DFT results

r2SCAN+rVV10 predicts that Ag2S4W (I-42m) has a volume of 23.9 Å³ per atom.